Simulation summary

r2SCAN gives the (101) surface of orthorhombic BaGeNi (Pnma) (spin-unpolarized) a surface energy per unit area of 0.52 J m⁻².
PBE predicts that the (0001) surface of trigonal BaS6Ti3 (P-31m) has a surface energy per unit area of 0.62 J m⁻².